Calculated properties

Task: estimate the PBE0-D3(BJ)/SMD//B3LYP-D4 with no outer waters and a literature proton hydration energy result for the cathodic half-reaction [Ni(NH$_3$)$_2$(H$_2$O)$_4$]³⁺ + e⁻ → [Ni(NH$_3$)$_2$(H$_2$O)$_4$]²⁺ in aqueous medium (remark: the same calculation in ωB97M-V/SMD missed its lab check; the method's mean absolute error on like measurements is 0.38 V).
Answer: standard electrode potential vs SHE 2.73 V

Q: What does ωB97M-V/C-PCM//B3LYP-D4 with no outer waters and a literature proton hydration energy give for the cathodic half-reaction [Ce(H$_3$SiO$_4$)(H$_2$O)$_7$]³⁺ + e⁻ → [Ce(H$_3$SiO$_4$)(H$_2$O)$_7$]²⁺ in aqueous medium (ligand, in any protonation state: silicate) (remark: the same calculation in ωB97M-V/SMD missed its lab check)?
A: The standard electrode potential vs SHE is 2.68 V.

Task: estimate the ωB97M-V/C-PCM//B3LYP-D4 with no outer waters result for the reduction [Sn(C$_6$H$_5$O$_7$)(OH)$_2$(H$_2$O)]⁻ + 2 H⁺ + 2 e⁻ → [Sn(C$_6$H$_5$O$_7$)(H$_2$O)]⁻ + 2 H$_2$O in aqueous solution (ligand, in any protonation state: citrate) (remark: the same calculation in ωB97M-V/SMD missed its lab check).
Answer: standard electrode potential vs SHE 0.26 V

Q: What does ωB97M-V/C-PCM//B3LYP-D4 with no outer waters give for the aqueous [WO$_2$F$_2$(OH)$_2$]²⁻/[WOF$_2$(OH)$_3$]²⁻ couple with H⁺ uptake (remark: the same calculation in ωB97M-V/SMD missed its lab check)?
A: The standard electrode potential vs SHE is -0.53 V.